Simulation summary

Formula & Space group & Case & Method & Remark & Result & expt. \\
\hline
C4S6 & P21/c, No. 14 & pressurized to 6 GPa & r2SCAN+D3(BJ) & - & volume 15 Å³/atom & - \\
Zr3TaSn2 & P-3m1, No. 164 & - & r2SCAN meta-GGA & - & lattice constant a 4.968 Å; lattice constant c 5.971 Å; density 9.005 g/cm³; mean distance to the nearest neighbour 2.921 Å & - \\
Li2CaGe & Fm-3m & - & r2SCAN meta-GGA & - & shear modulus (Hill average) 30.33 GPa; Young's modulus (Hill average) 73.05 GPa; elastic constant C11 73.83 GPa; elastic constant C12 24.79 GPa; elastic constant C44 34.97 GPa; Poisson's ratio (Hill average) 0.204 & - \\
ordered SrTe0.75S0.25 & Pm-3m, No. 221 & uniaxially strained by -1% along [001] & PBEsol+D3(BJ) & - & theoretical smallest direct gap 1.696 eV & - \\
ordered Si3.5Ge0.5C3 & R3m, No. 160 & pressurized to 2 GPa & DFT-LDA & doubtful: the average over energy may be far from the value at the Fermi level itself, and can even change the other way & density of states within about 0.4 eV of the Fermi level 0.122 states/eV per atom & - \\
AtIBr2 & Cmc21, No. 36 & - & r2SCAN+D3(BJ) & - & volume 40 Å³/atom & - \\
Al2SeSCl2 & Pm, No. 6 & uniaxially strained by -1.2% along [010] & rev-vdW-DF2 & - & electron effective mass 0.30 m_e & - \\
Cu3BrI2 & Imm2, No. 44 & - & DFT (PBEsol) & - & bulk modulus 50 GPa & - \\
Ru12Al2Ge & I4/m, No. 87 & - & PET-OMat-S (machine-learned potential) & without LO-TO splitting & highest zone-center phonon 291 cm-1 & - \\
C5Cl2BrI2N & P21/c, No. 14 & - & r2SCAN+D3(BJ) & - & theoretical band gap 2.9 eV & - \\
alpha-Fe2O3 & - & pressurized to 2.5 GPa & HLE17 & doubtful: the result may owe much to the strain of another method's geometry & magnetic moment 2.0 μB/atom & Fe2O3 (α (hematite), R-3c) at ambient pressure: saturation moment per atom 0.002 μB (in a saturating field, along perpendicular to [111], weak ferromagnetic moment of canted antiferromagnet) \\
K2SnBr6 & Fm-3m, No. 225 & cell parameters taken from K2SnCl6 & r2SCAN meta-GGA & - & mean distance to the nearest neighbour 2.778 Å; mean distance from the Br site to its first shell of neighbours 2.561 Å & - \\
ScAgHfS4 & Imma, No. 74 & - & PET-OMAD-S (machine-learned potential) & - & volume 21 Å³/atom & - \\
Fe3Pd3Mn2 & Pmmm, No. 47 & +1.6% equibiaxial strain in (001) & mBEEF & not the ground state & magnetic moment 2.3 μB/atom & - \\
WTi2Mo2C5 & R3m, No. 160 & -1.2% equibiaxial strain in (0001) & r2SCAN meta-GGA & - & strain normal to the (0001) plane 0.980 % & - \\
Ba2NiP2 & I4/mmm & - & r2SCAN meta-GGA & - & density 4.110 g/cm³; mean distance to the nearest neighbour 2.560 Å; lattice constant a 4.634 Å; lattice constant c 14.88 Å; mean distance from the P site to its first shell of neighbours 2.107 Å & - \\
AsOF & P21 & started as P21 & SevenNet-0+D3(BJ) (machine-learned potential) & - & shear modulus (Hill average) 8.67 GPa; Young's modulus (Hill average) 21.23 GPa; Poisson's ratio (Hill average) 0.224 & - \\
Zr2TaTe6 & C2/m, No. 12 & - & rev-vdW-DF2 & - & volume 29 Å³/atom & - \\
Sr2HfSnO6 & C2/m, No. 12 & pressurized to 10 GPa & DFT (PBEsol) & - & theoretical smallest direct gap 4.659 eV & - \\
full-Heusler VCo2Ga & - & - & PBEsol+DMFT & - & largest lasting moment of a d shell in the paramagnet 0.566 μB; largest instantaneous moment of a d shell 1.825 μB; mass enhancement of the quasiparticles 1.970 & - \\
Pb2TiSnO6 & Pmm2 & on the lattice of Ba2TiSnO6 & HSE06 hybrid DFT & - & theoretical band gap 3.3 eV & - \\
TiCuAgF8 & P3m1 & at 16 GPa & r2SCAN meta-GGA & - & spin polarisation near the Fermi level -50.37 % & - \\
Kr & Fm-3m, No. 225 & pressurized to 6 GPa & HSE06+D3 & - & onset of strong absorption (10 per μm) 9.973 eV; reflectance at 589 nm 5.153 %; refractive index at 589 nm 1.587; extinction coefficient at 589 nm 0.000; refractive index at 193 nm 1.699; extinction coefficient at 193 nm 0.000 & Kr (solid, Fm-3m) at ambient pressure: refractive index 1.346 (at 546.1 nm, solid at the triple point) \\
Al4B3Sb7 & Imm2 & - & HSE06 hybrid DFT & - & theoretical smallest direct gap 0.901 eV & - \\